Simulation summary

When substitutional Ru on the Sc sublattice at the Σ11 (113)[1-10] symmetric tilt boundary in L12 Al3Sc (0.9 solute atoms per nm²) is calculated with r2SCAN meta-GGA, the shortest Ru-Al distance is 2.50 Å, the shortest Ru-Sc distance is 3.03 Å, the Bader charge of the Ru solute is -3.13 e and the expansion normal to the boundary, relative to the clean one is -0.07 Å.